Simulation summary

crystal	space group	system	functional	formation energy [eV per atom]
Hf3WN6	P-1	no spin	DFT (r2SCAN)	-1.4